r2SCAN+U predicts that RaCoOsO6 [P312] has an Os–O nearest-neighbor distance of 1.88 Å, a Co–O nearest-neighbor distance of 1.89 Å and a Ra–O nearest-neighbor distance of 2.75 Å.
DFT (r2SCAN) gives triclinic Ti1 V5 [P-1] a first-neighbor distance r(V–V) of 2.17 Å and a Ti–V nearest-neighbor distance of 2.48 Å.
r2SCAN+rVV10 gives monoclinic Ca1 Ce2 Cs3 S6 [C2/m] a Ce–S nearest-neighbor distance of 2.80 Å, a Ca–S nearest-neighbor distance of 2.88 Å and a Cs–S nearest-neighbor distance of 3.46 Å.
DFT (r2SCAN) predicts that monoclinic Np1 O10 P2 Zn2 [C2/m] has a P–O nearest-neighbor distance of 1.53 Å, a Np–O nearest-neighbor distance of 1.85 Å and a Zn–O nearest-neighbor distance of 2.04 Å.
r2SCAN+U gives triclinic Cs4 O17 Pu3 Si4 [P1] a Si–O nearest-neighbor distance of 1.62 Å, a Pu–O nearest-neighbor distance of 1.98 Å and a Cs–O nearest-neighbor distance of 2.97 Å.
DFT (r2SCAN) gives monoclinic Co3 Ni4 Rh2 [C2/m] a first-neighbor distance r(Co–Co) of 2.44 Å, a Co–Ni nearest-neighbor distance of 2.48 Å, a first-neighbor distance r(Ni–Ni) of 2.50 Å and a Co–Rh nearest-neighbor distance of 2.51 Å.
r2SCAN+rVV10 predicts that monoclinic Pt1 S1 Te2 Y4 [P2/m] has an Y–Pt nearest-neighbor distance of 2.77 Å, an Y–S nearest-neighbor distance of 2.82 Å and an Y–Te nearest-neighbor distance of 3.10 Å.
r2SCAN+rVV10 predicts that rhombohedral Eu1 P2 Sn2 [R-3m] has a Sn–P nearest-neighbor distance of 2.70 Å and a Eu–P nearest-neighbor distance of 2.98 Å.
DFT (r2SCAN) gives orthorhombic Bi2 O5 Sn1 [Pnma] a Sn–O nearest-neighbor distance of 1.99 Å and a Bi–O nearest-neighbor distance of 2.15 Å.
r2SCAN+U predicts that monoclinic Cr1 O6 P2 [C2/c] has a P–O nearest-neighbor distance of 1.48 Å and a Cr–O nearest-neighbor distance of 2.03 Å.
DFT (r2SCAN) gives monoclinic C1 Hf4 O1 [P21/c] a Hf–C nearest-neighbor distance of 2.24 Å and a Hf–O nearest-neighbor distance of 2.25 Å.
DFT (r2SCAN) predicts that tetragonal Co1 Fe5 [P4/mmm] has a Fe–Co nearest-neighbor distance of 2.45 Å and a first-neighbor distance r(Fe–Fe) of 2.47 Å.
DFT (r2SCAN) predicts that orthorhombic Cu1 Pa1 S3 Tl1 [Cmcm] has a Cu–S nearest-neighbor distance of 2.31 Å, a Pa–S nearest-neighbor distance of 2.74 Å and a Tl–S nearest-neighbor distance of 3.28 Å.
r2SCAN+rVV10 predicts that monoclinic Cr1 Pd1 Te4 [C2/m] has a Cr–Te nearest-neighbor distance of 2.70 Å and a Pd–Te nearest-neighbor distance of 2.70 Å.
DFT (r2SCAN) gives hexagonal Ga1 P2 Ti6 [P-62m] a Ti–Ga nearest-neighbor distance of 2.49 Å and a Ti–P nearest-neighbor distance of 2.52 Å.
DFT (r2SCAN) gives orthorhombic Ag2 Se1 [Cmcm] an Ag–Se nearest-neighbor distance of 2.52 Å.
DFT (r2SCAN) gives orthorhombic Au3 In5 Sc2 [Cmc21] an Au–In nearest-neighbor distance of 2.69 Å, a Sc–Au nearest-neighbor distance of 2.86 Å and a Sc–In nearest-neighbor distance of 3.15 Å.
DFT (r2SCAN) predicts that cubic Cd4 F12 Li3 Rb1 [Im-3] has a Li–F nearest-neighbor distance of 1.97 Å, a Cd–F nearest-neighbor distance of 2.23 Å and a Rb–F nearest-neighbor distance of 2.96 Å.
DFT (r2SCAN) predicts that tetragonal Ga1 Re4 Ti5 [P4/mmm] has a Ti–Re nearest-neighbor distance of 2.62 Å and a Ti–Ga nearest-neighbor distance of 2.74 Å.
r2SCAN+rVV10 gives ZnInBrCl2 [P21/m] a Zn–Cl nearest-neighbor distance of 2.21 Å, a Zn–Br nearest-neighbor distance of 2.37 Å and an In–Br nearest-neighbor distance of 3.04 Å.
DFT (r2SCAN) gives tetragonal Al1 Cu1 Mg30 O32 [P4/mmm] an Al–O nearest-neighbor distance of 1.85 Å, a Mg–O nearest-neighbor distance of 2.02 Å and a Cu–O nearest-neighbor distance of 2.18 Å.
DFT (r2SCAN) predicts that cubic Al1 Ca3 N1 [Pm-3m] has a Ca–N nearest-neighbor distance of 2.45 Å and a Ca–Al nearest-neighbor distance of 3.46 Å.
r2SCAN+rVV10 predicts that tetragonal Hg1 Na2 Se4 Sn1 [I-4] has a Sn–Se nearest-neighbor distance of 2.53 Å, a Hg–Se nearest-neighbor distance of 2.66 Å and a Na–Se nearest-neighbor distance of 2.82 Å.
r2SCAN+rVV10 predicts that orthorhombic Bi1 Cd1 In1 S4 [Imma] has a Cd–S nearest-neighbor distance of 2.54 Å, an In–S nearest-neighbor distance of 2.62 Å and a Bi–S nearest-neighbor distance of 2.78 Å.
DFT (r2SCAN) predicts that orthorhombic Y1 Zn1 Zr1 [Cmcm] has a Zr–Zn nearest-neighbor distance of 2.97 Å and an Y–Zn nearest-neighbor distance of 3.02 Å.
DFT (r2SCAN) gives Ta4Ni5Sn5 [I-4] a Ta–Ni nearest-neighbor distance of 2.47 Å and a Ni–Sn nearest-neighbor distance of 2.53 Å.
DFT (r2SCAN) gives trigonal Bi1 Cr1 O6 Pa1 [P-31c] a Cr–O nearest-neighbor distance of 1.93 Å, a Pa–O nearest-neighbor distance of 2.17 Å and a Bi–O nearest-neighbor distance of 2.39 Å.
r2SCAN+U gives monoclinic Br12 Cs4 Pb3 Pu1 [C2/m] a Pu–Br nearest-neighbor distance of 2.98 Å, a Pb–Br nearest-neighbor distance of 2.99 Å and a Cs–Br nearest-neighbor distance of 3.58 Å.
r2SCAN+rVV10 gives rhombohedral K3 Nd3 Pa1 S8 [R-3m] a Pa–S nearest-neighbor distance of 2.75 Å, a Nd–S nearest-neighbor distance of 2.85 Å and a K–S nearest-neighbor distance of 3.21 Å.
r2SCAN+rVV10 predicts that CsPbMgCl6 [P312] has a Mg–Cl nearest-neighbor distance of 2.51 Å, a Pb–Cl nearest-neighbor distance of 2.71 Å and a Cs–Cl nearest-neighbor distance of 3.43 Å.
DFT (r2SCAN) gives rhombohedral Ga1 O2 Sn1 [R-3m] a Ga–O nearest-neighbor distance of 2.02 Å and a Sn–O nearest-neighbor distance of 2.30 Å.
DFT (r2SCAN) gives tetragonal Ga1 In4 La15 [P4/mmm] a La–Ga nearest-neighbor distance of 3.49 Å, a first-neighbor distance r(La–La) of 3.49 Å and a La–In nearest-neighbor distance of 3.57 Å.